DFT results

Compound; System; Method; Remark; Result
amorphous ternary oxide containing indium and zinc in a mole ratio of 1 to 5; Zn atom (bonded to 4 O at 1.94 to 2.01 Å) (the higher in coupling of 2 such), no defects, quench #6; r²SCAN with semicore states; "such values missed their lab check; a learned potential made the glass; the sign means little, as η is near 1"; ⁶⁷Zn quadrupole coupling C_Q (eQV_zz/h) 20.2 MHz
amorphous phase of In-Ga-Zn-O with 2:1:3 cation stoichiometry; "Zn atom (bonded to 4 O; to 5 O without the defect; 3.57 Å from the defect) at an O vacancy (charge 0; the missing O was bonded to 3 In and 1 Zn; nearest metals Zn at 1.9 Å, In at 1.9 Å, In at 2.1 Å, In at 2.3 Å and Ga at 3.3 Å)"; HSE06 on r²SCAN geometries; "such values missed their lab check; a learned potential made the glass"; ⁶⁷Zn quadrupole coupling C_Q (eQV_zz/h) 12.6 MHz
amorphous phase of In-Ga-Zn-O with 5:1:6 cation stoichiometry; "Zn atom (bonded to 4 O; 3.66 Å from the defect) at an O vacancy (charge 0; the missing O was bonded to 3 In and 1 Zn; nearest metals Zn at 1.6 Å, In at 2.1 Å, In at 2.3 Å, In at 2.8 Å and In at 2.9 Å)"; r²SCAN; "such values missed their lab check; a learned potential made the glass; the sign means little, as η is near 1"; "⁶⁷Zn quadrupole coupling C_Q (eQV_zz/h) -17.5 MHz; EFG tensor asymmetry 0.97"
amorphous phase of In-Ga-Zn-O with 1:1:4 cation stoichiometry; "Zn atom (bonded to 4 O; 3.88 Å from the defect) at an O vacancy (charge 0; the missing O was bonded to 4 Zn; nearest metals Zn at 1.6 Å, Zn at 1.9 Å, Zn at 1.9 Å, Zn at 3.0 Å and In at 3.6 Å)"; HSE06 on r²SCAN geometries; "such values missed their lab check; a learned potential made the glass; the sign means little, as η is near 1"; ⁶⁷Zn quadrupole coupling C_Q (eQV_zz/h) 17.5 MHz
amorphous ternary oxide containing gallium and zinc in a mole ratio of 1 to 1; Zn atom (bonded to 4 O at 1.90 to 2.09 Å), no defects, quench #6; LAK on r²SCAN geometries; "such values missed their lab check; a learned potential made the glass"; ⁶⁷Zn quadrupole coupling C_Q (eQV_zz/h) 19.5 MHz
amorphous ternary oxide containing gallium and zinc in a mole ratio of 1 to 2; Zn atom (bonded to 4 O at 1.91 to 2.20 Å), no defects, quench #3; LAK on r²SCAN geometries; "such values missed their lab check; a learned potential made the glass"; ⁶⁷Zn quadrupole coupling C_Q (eQV_zz/h) 21.6 MHz
amorphous ternary oxide containing indium and zinc in a mole ratio of 1 to 3; Zn atom (bonded to 4 O at 1.95 to 2.03 Å), no defects, quench #6; r²SCAN with semicore states; "such values missed their lab check; a learned potential made the glass"; ⁶⁷Zn quadrupole coupling C_Q (eQV_zz/h) -21.9 MHz
amorphous ternary oxide containing indium and zinc in a mole ratio of 1 to 2; "Zn atom (neighbours O at 1.87, 1.91 and 1.93 Å; nearest metal Zn at 2.79 Å; 2.8 Å from the defect) at an O vacancy (charge +2; the missing O was bonded to 4 Zn; nearest metals Zn at 2.0 Å, Zn at 2.4 Å, Zn at 2.8 Å, Zn at 2.8 Å and Zn at 3.1 Å)"; LAK on r²SCAN geometries; "such values missed their lab check; a learned potential made the glass; includes a lasting rearrangement of the glass"; "⁶⁷Zn quadrupole coupling C_Q (eQV_zz/h) 54.5 MHz; EFG tensor asymmetry 0.04"
amorphous-phase InGaZnO₄; "Zn atom (bonded to 4 O; to 5 O without the defect; 2.50 Å from the defect) at an O vacancy with one H 4.2 Å away (charge -1; as H on metal; the missing O was bonded to 2 In, 1 Ga and 1 Zn; the metals nearest to the vacant site are In at 1.6 Å, In at 2.0 Å, Zn at 2.2 Å, Ga at 3.3 Å and Ga at 3.4 Å)"; r²SCAN; "such values missed their lab check; a learned potential made the glass; metals trap two of the electrons, and in HSE06 such forms are almost never as stable as charge +1"; "⁶⁷Zn quadrupole coupling C_Q (eQV_zz/h) 35.6 MHz; EFG tensor asymmetry 0.56"
amorphous phase of In-Ga-Zn-O with 1:3:2 cation stoichiometry; "Zn atom (bonded to 3 O and 1 H; to 4 O without the defect; 1.80 Å from the defect) at an O vacancy holding two H (charge +2; as one H on metal and a hydroxyl; the missing O was bonded to 1 Ga and 3 Zn; nearest metals Zn at 1.8 Å, Zn at 1.9 Å, Ga at 2.2 Å, Zn at 2.9 Å and Ga at 3.3 Å)"; HSE06 on r²SCAN geometries; "such values missed their lab check; a learned potential made the glass"; ⁶⁷Zn quadrupole coupling C_Q (eQV_zz/h) 13.0 MHz
amorphous ternary oxide containing indium and zinc in a mole ratio of 2 to 1; "Zn atom (bonded to 4 O; 2.32 Å from the defect) at interstitial H (charge -1; as H on metal; nearest metals Zn at 2.0 Å, In at 2.0 Å, Zn at 2.0 Å, Zn at 2.3 Å and Zn at 3.1 Å)"; LAK on r²SCAN geometries; "such values missed their lab check; a learned potential made the glass; it may ionize in a larger cell; usually not the lowest form at this charge"; ⁶⁷Zn quadrupole coupling C_Q (eQV_zz/h) 34.9 MHz
amorphous In-Ga-Zn oxide (In:Ga:Zn = 1:1:2); "Zn atom (bonded to 4 O; 4.00 Å from the defect) at an O vacancy holding two H (charge +2; as one H on metal and a hydroxyl; the missing O was bonded to 2 In and 2 Zn; nearest metals Zn at 1.9 Å, In at 2.2 Å, In at 2.5 Å, Zn at 2.6 Å and Ga at 3.3 Å)"; HSE06 on r²SCAN geometries; "such values missed their lab check; a learned potential made the glass"; ⁶⁷Zn quadrupole coupling C_Q (eQV_zz/h) 45.6 MHz
amorphous phase of In-Ga-Zn-O with 5:1:3 cation stoichiometry; Zn atom (bonded to 4 O at 1.90 to 2.01 Å), no defects, quench #6; LAK on r²SCAN geometries; "such values missed their lab check; a learned potential made the glass"; ⁶⁷Zn quadrupole coupling C_Q (eQV_zz/h) -19.8 MHz
amorphous Ga-Zn oxide (Ga:Zn = 1:5); "Zn atom (neighbours O at 1.90, 1.96, 1.96 and 2.01 Å; nearest metal Zn at 2.59 Å; 3.76 Å from the defect) at an O vacancy (charge +2; the missing O was bonded to 1 Ga and 2 Zn; nearest metals Ga at 2.4 Å, Zn at 2.7 Å, Zn at 2.7 Å, Zn at 2.7 Å and Zn at 2.8 Å)"; LAK on r²SCAN geometries; "such values missed their lab check; a learned potential made the glass; the sign means little, as η is near 1"; "⁶⁷Zn quadrupole coupling C_Q (eQV_zz/h) -17.1 MHz; EFG tensor asymmetry 0.90"
amorphous phase of In-Ga-Zn-O with 1:2:1 cation stoichiometry; "Zn atom (bonded to 4 O; to 3 O without the defect; 3.47 Å from the defect) at an O vacancy holding one H (charge +1; as H on metal; the missing O was bonded to 2 Ga and 1 Zn; nearest metals Ga at 1.7 Å, Zn at 2.2 Å, Ga at 2.9 Å, Ga at 3.0 Å and Zn at 3.3 Å)"; r²SCAN; "such values missed their lab check; a learned potential made the glass; includes a lasting rearrangement of the glass"; "⁶⁷Zn quadrupole coupling C_Q (eQV_zz/h) 35.5 MHz; EFG tensor asymmetry 0.60"
amorphous In-Ga-Zn oxide (In:Ga:Zn = 1:3:6); Zn atom (bonded to 4 O at 1.94 to 2.10 Å), defect-free, quenched sample 7; r²SCAN with semicore states; "such values missed their lab check; a learned potential made the glass"; ⁶⁷Zn quadrupole coupling C_Q (eQV_zz/h) 25.3 MHz
amorphous phase of In-Ga-Zn-O with 3:2:1 cation stoichiometry; "Zn atom (bonded to 4 O; 2.84 Å from the defect) at an O vacancy holding two H (charge +2; as one H on metal and a hydroxyl; the missing O was bonded to 2 In and 1 Ga; nearest metals In at 2.0 Å, In at 2.1 Å, Ga at 2.8 Å, Ga at 3.0 Å and Ga at 3.4 Å)"; r²SCAN; "such values missed their lab check; a learned potential made the glass; the sign means little, as η is near 1"; "⁶⁷Zn quadrupole coupling C_Q (eQV_zz/h) 22.4 MHz; EFG tensor asymmetry 0.91"
amorphous ternary oxide containing gallium and zinc in a mole ratio of 2 to 1; Zn atom (bonded to 4 O at 1.85 to 2.09 Å), no defects, quench #8; LAK on r²SCAN geometries; "such values missed their lab check; a learned potential made the glass"; ⁶⁷Zn quadrupole coupling C_Q (eQV_zz/h) -26.8 MHz
amorphous In-Zn oxide (In:Zn = 1:1); Zn atom (bonded to 4 O at 1.94 to 2.02 Å), defect-free, quenched sample 7; LAK on r²SCAN geometries; "such values missed their lab check; a learned potential made the glass"; ⁶⁷Zn quadrupole coupling C_Q (eQV_zz/h) 28.3 MHz
amorphous phase of In-Ga-Zn-O with 1:4:1 cation stoichiometry; "Zn atom (bonded to 4 O and 1 H; to 5 O without the defect; 1.84 Å from the defect) at interstitial H (charge -1; as H on metal; nearest metals Ga at 1.7 Å, Zn at 1.8 Å, Ga at 2.8 Å, Ga at 3.0 Å and Ga at 3.1 Å)"; r²SCAN; "such values missed their lab check; a learned potential made the glass; usually not the lowest form at this charge"; "⁶⁷Zn quadrupole coupling C_Q (eQV_zz/h) -26.7 MHz; EFG tensor asymmetry 0.77"
amorphous phase of In-Ga-Zn-O with 10:1:1 cation stoichiometry; "Zn atom (bonded to 4 O; 2.40 Å from the defect) at interstitial H (charge -1; as a hydroxyl; nearest metals In at 2.3 Å, Zn at 2.4 Å, In at 2.5 Å, In at 2.7 Å and In at 2.9 Å)"; HSE06 on r²SCAN geometries; "such values missed their lab check; a learned potential made the glass; it may ionize in a larger cell; metals trap two of the electrons, and in HSE06 such forms are almost never as stable as charge +1; includes a lasting rearrangement of the glass"; ⁶⁷Zn quadrupole coupling C_Q (eQV_zz/h) 30.8 MHz
amorphous phase of In-Ga-Zn-O with 2:1:1 cation stoichiometry; "Zn atom (neighbours O at 1.86, 1.94, 2.05 and 2.12 Å; nearest metal Zn at 2.71 Å; 2.72 Å from the defect) at an O vacancy (charge +2; the missing O was bonded to 2 In, 1 Ga and 1 Zn; nearest metals In at 2.1 Å, Ga at 2.4 Å, In at 2.7 Å, Zn at 2.7 Å and In at 3.5 Å)"; r²SCAN; "such values missed their lab check; a learned potential made the glass"; "⁶⁷Zn quadrupole coupling C_Q (eQV_zz/h) -26.7 MHz; EFG tensor asymmetry 0.87"
amorphous Ga-Zn oxide (Ga:Zn = 5:1); "Zn atom (bonded to 3 O; 2.86 Å from the defect) at interstitial H (charge -1; as H on metal; nearest metals Ga at 1.6 Å, Ga at 2.6 Å, Ga at 2.7 Å, Ga at 2.8 Å and Zn at 2.9 Å)"; HSE06 on r²SCAN geometries; "such values missed their lab check; a learned potential made the glass; usually not the lowest form at this charge"; ⁶⁷Zn quadrupole coupling C_Q (eQV_zz/h) 52.4 MHz